Relaxed structures from a DFT study of Mg on Hf's site next to Ta on Hf's site in HfO2 (Pca21)

They can include metastable forms and reference structures, such as a clean host or a free molecule. Learned potentials proposed many of the starting structures, and made any amorphous part.

A periodic cell (Hf46MgO96Ta, charge -2, net moment 1 μB), relaxed in r2SCAN:
144
Lattice="-5.2462 -10.0603 5.0588 -5.2462 5.0301 -10.1176 5.2462 -5.0301 -10.1176" pbc="T T T"
Hf -0.173 -1.127 -17.753
O -1.417 -4.842 -16.435
O -1.395 0.208 -16.442
O -0.7 -2.159 -15.882
Hf -2.477 -6.232 -15.178
Hf 0.158 -3.854 -15.178
Hf -2.441 -1.169 -15.182
Mg -5.036 -8.84 -15.065
O -3.841 -5.221 -13.906
O -1.215 -4.826 -13.898
O -3.834 -0.194 -13.907
O -1.212 0.195 -13.911
O 0.691 -2.865 -13.361
O -1.925 -7.193 -13.342
O -4.549 -2.866 -13.336
O -1.93 -2.16 -13.349
O -4.535 -7.882 -13.233
Hf -2.829 -8.892 -12.653
Hf -0.165 -1.175 -12.651
Hf -5.415 -6.218 -12.632
Hf -0.18 -6.208 -12.643
Hf -2.795 -3.863 -12.645
Hf 2.462 -3.887 -12.646
Hf -2.801 1.18 -12.636
O -4.036 -10.262 -11.366
O -1.408 -9.858 -11.364
O -4.03 -5.227 -11.37
O 1.178 -5.216 -11.377
O 3.764 -4.927 -11.449
O -1.42 -4.836 -11.372
O -4.032 -0.203 -11.379
O -1.403 0.193 -11.386
O -3.303 -7.916 -10.767
O -5.942 -7.177 -10.787
O -0.695 -7.194 -10.807
O -3.32 -2.869 -10.814
O 1.926 -2.865 -10.831
O -5.943 -2.167 -10.816
O -0.698 -2.162 -10.83
O -3.309 2.135 -10.798
Hf -2.449 -11.243 -10.121
Hf -5.07 -8.883 -10.115
Hf 0.173 -8.906 -10.096
Hf -2.449 -6.21 -10.108
Hf 2.807 -6.181 -10.115
Hf -5.087 -3.864 -10.107
Hf 0.167 -3.857 -10.118
Hf -2.454 -1.17 -10.12
Hf -5.078 1.169 -10.105
O 1.387 -5.231 -8.855
O 3.995 -4.829 -8.869
O -1.215 0.193 -8.862
O -3.832 -10.259 -8.846
O -1.197 -9.919 -8.81
O -3.837 -5.229 -8.843
O -6.46 -4.843 -8.844
O -1.22 -4.835 -8.846
O -3.837 -0.207 -8.846
O -6.46 0.187 -8.844
O -1.91 -12.284 -8.358
O -4.553 -7.903 -8.273
O 0.692 -7.891 -8.282
O -7.179 -7.19 -8.281
O -1.919 -7.199 -8.279
O 3.324 -7.206 -8.292
O -4.547 -2.871 -8.288
O 0.706 -2.865 -8.303
O -7.167 -2.171 -8.289
O -1.92 -2.168 -8.304
O -4.559 2.157 -8.29
Hf -2.791 -8.895 -7.582
Hf 2.445 -8.896 -7.583
Hf -5.425 -6.197 -7.579
Hf -0.162 -6.195 -7.58
Hf -2.792 -3.858 -7.586
Hf 2.48 -3.87 -7.62
Hf -5.424 -1.178 -7.578
Hf -0.164 -1.169 -7.597
Hf -2.802 1.182 -7.59
Ta -0.243 -11.288 -7.488
Hf -8.098 -3.838 -7.527
O -4.023 -10.253 -6.325
O 1.204 -10.256 -6.315
O -1.394 -9.786 -6.281
O -9.225 -5.287 -6.343
O -4.019 -5.229 -6.319
O 1.233 -5.217 -6.325
O -6.629 -4.813 -6.319
O -1.4 -4.824 -6.319
O -4.036 -0.195 -6.32
O -1.411 0.189 -6.338
O -0.711 -12.188 -5.833
O -3.32 -7.888 -5.762
O 1.925 -7.892 -5.757
O -5.952 -7.185 -5.764
O -8.56 -2.855 -5.769
O -3.32 -2.868 -5.773
O 1.937 -2.861 -5.762
O -0.693 -2.168 -5.784
O -3.326 2.156 -5.77
O -0.68 -7.164 -5.744
O -5.927 -2.154 -5.75
Hf -2.434 -11.234 -5.064
Hf -5.08 -8.875 -5.064
Hf 0.171 -8.888 -5.055
Hf -7.743 -6.164 -5.069
Hf -2.444 -6.195 -5.054
Hf -5.078 -3.86 -5.057
Hf 0.186 -3.845 -5.05
Hf -2.445 -1.176 -5.058
O -3.844 -10.25 -3.8
O -1.216 -9.862 -3.782
O -9.083 -5.25 -3.762
O -3.835 -5.219 -3.79
O -6.471 -4.831 -3.794
O -1.207 -4.84 -3.79
O -3.84 -0.207 -3.792
O -1.212 0.175 -3.821
O -1.92 -2.189 -3.263
O -1.932 -12.206 -3.235
O -4.547 -7.89 -3.248
O -7.173 -7.199 -3.236
O -1.926 -7.196 -3.236
O -4.553 -2.869 -3.233
O 0.701 -2.858 -3.231
Hf -2.795 -8.894 -2.533
Hf -5.431 -6.198 -2.537
Hf -0.175 -6.204 -2.522
Hf -2.793 -3.848 -2.516
Hf -0.162 -1.134 -2.489
O -4.033 -10.254 -1.27
O -4.042 -5.232 -1.259
O -1.418 -4.85 -1.256
O -1.417 -9.856 -1.249
O -3.324 -7.891 -0.725
O -5.955 -7.201 -0.746
O -3.331 -2.866 -0.708
O -0.701 -2.194 -0.704
Hf -2.462 -11.218 0.017
Hf -5.086 -8.876 -0.001
Hf -2.47 -6.209 0.022
O -3.851 -10.223 1.255
O -3.834 -5.208 1.27
O -4.569 -7.854 1.783
